Computed values

formula, system, theory, remark, conduction valley energy at k = 0.21·Z (from Γ) relative to the CBM in the undoped host [eV], doped-minus-undoped energy of the conduction valley at 0.21 of the way from Γ to Z relative to the conduction band edge [eV], energy of the R-point conduction-band valley above the conduction-band minimum (undoped host) [eV], Δ(E_R − E_CBM) of the conduction valley at R on doping [eV]
"InAlP2:C (space group P-4m2) with C substituting 6.25% of P, [C_P] = 1.4×10²¹ cm⁻³", "ordered alloy, periodic array of neutral dopants, at the undoped r2SCAN lattice, no spin-orbit coupling", r2SCAN meta-GGA, not checked against measurements, 0.134, -0.071, 0.267, -0.063